formula, space group, system, functional, result
B2SbP, #115, -, PET-OMat-S+D3(BJ) (machine-learned potential), Γ-point frequency of the computational cell's topmost phonon branch 746.2 cm^-1; mixing energy relative to BP and BSb in the F-43m structure 137.8 meV atom⁻¹
ordered Sr0.5Ca2.5Sn0.5Ge0.5O, #38, -, DFT-PBEsol, Γ-point frequency of the computational cell's topmost phonon branch 369.7 cm^-1; mixing energy relative to Sr6SnGeO2 and Ca6SnGeO2 in the P4/mmm structure 9.034 meV atom⁻¹
ordered Sc0.6Al0.2Ga0.2N, #44, -, PET-OMat-S (machine-learned potential), Γ-point frequency of the computational cell's topmost phonon branch 662.2 cm^-1
rock-salt InN, Fm-3m, -, PET-MAD-S 1.6 (machine-learned potential), Γ-point frequency of the computational cell's topmost phonon branch 491.9 cm^-1
ordered Si0.25Ge0.75, #115, -, Tersoff (force field), Γ-point frequency of the computational cell's topmost phonon branch 434.2 cm^-1; alloy formation energy referenced to the Fd-3m phases of silicon and germanium 6.123 meV atom⁻¹
rock-salt BaSe, Fm-3m, -, DFT-PBEsol, Γ-point frequency of the computational cell's topmost phonon branch 119.0 cm^-1
MgZnO2, P4/mmm, -, DFT-PBEsol, Γ-point frequency of the computational cell's topmost phonon branch 497.9 cm^-1; mixing energy relative to MgO and ZnO in the Fm-3m structure -9.028 meV atom⁻¹
Hf2TiVO8, #8, -, PET-OMat-S+D3(BJ) (machine-learned potential), Γ-point frequency of the computational cell's topmost phonon branch 863.7 cm^-1; mixing energy relative to Ti3VO8 and Hf3VO8 in the Cm structure 21.47 meV atom⁻¹
ordered GeSe0.5S0.5, -, 2D sheet, PET-OMAD-S (machine-learned potential), Γ-point frequency of the computational cell's topmost phonon branch 310.2 cm^-1; E_mix (reference: GeSe and GeS sheets of the same type) 4.288 meV atom⁻¹
CaF2-type platinum dialuminide, -, -, MACE-MPA-0 (machine-learned potential), Γ-point frequency of the computational cell's topmost phonon branch 295.8 cm^-1
ordered Zr0.25Ti0.75O2, #121, -, DFT-PBEsol, Γ-point frequency of the computational cell's topmost phonon branch 781.2 cm^-1
ordered In0.25Al0.75As0.25P0.75, #8, -, PET-OMAD-S (machine-learned potential), Γ-point frequency of the computational cell's topmost phonon branch 431.2 cm^-1; mixing energy relative to InAl3P4 and InAl3As4 in the I-42m structure 2.014 meV atom⁻¹
PdCuSi3Ge, #160, -, PET-OMat-S (machine-learned potential), Γ-point frequency of the computational cell's topmost phonon branch 307.5 cm^-1
ordered Cs0.25Rb1.75O, #215, -, MACE-MPA-0 (machine-learned potential), Γ-point frequency of the computational cell's topmost phonon branch 263.8 cm^-1; mixing energy relative to Rb2O and Cs2O in the Fm-3m structure 7.922 meV atom⁻¹
AlGaO3, #161, -, DFT-PBEsol, Γ-point frequency of the computational cell's topmost phonon branch 702.4 cm^-1
ordered Na0.5Li0.5NbO3, #15, -, DFT-r2SCAN, Γ-point frequency of the computational cell's topmost phonon branch 814.8 cm^-1
TaNb2AlCN3, #25, -, MACE-MPA-0 (machine-learned potential), Γ-point frequency of the computational cell's topmost phonon branch 549.1 cm^-1
Zn3SeTe2, #22, -, DFT-PBE, Γ-point frequency of the computational cell's topmost phonon branch 197.6 cm^-1
Cd4TeS3, P-43m, -, DFT-PBEsol, Γ-point frequency of the computational cell's topmost phonon branch 264.6 cm^-1; mixing energy relative to CdS and CdTe in the F-43m structure 30.13 meV atom⁻¹
ordered Al0.75Ga0.25P, #215, -, DFT-PBEsol, Γ-point frequency of the computational cell's topmost phonon branch 434.3 cm^-1; mixing energy relative to AlP and GaP in the F-43m structure 1.887 meV atom⁻¹
Rb2NiF6, Fm-3m, -, DFT-PBEsol, Γ-point frequency of the computational cell's topmost phonon branch 632.7 cm^-1
magnesium germanium diarsenide, #122, -, DFT (LDA), Γ-point frequency of the computational cell's topmost phonon branch 298.9 cm^-1
TiRuV4W2O20, #6, -, PET-OMat-S (machine-learned potential), Γ-point frequency of the computational cell's topmost phonon branch 975.8 cm^-1; mixing energy relative to RuV2WO10 and TiV2WO10 in the Pmn21 structure -3.952 meV atom⁻¹
ZnHgSTe, R3m, -, DFT-PBEsol, Γ-point frequency of the computational cell's topmost phonon branch 299.0 cm^-1